Within r2SCAN+rVV10, the reaction MoCp2H2 → C10H11Mo* + H* (by C-H scission; MoCp2H2 = bis(cyclopentadienyl)dihydridomolybdenum) on clean Cu(111) surface (0.88 nm² cell) is found to have a Bader atomic charge of the Cu atom taking part in the reaction, at the transition state of 0.18 e, a Bader atomic charge of the C atom taking part in the reaction, at the transition state of -0.32 e and a Bader atomic charge of the H atom taking part in the reaction, at the transition state of -0.06 e.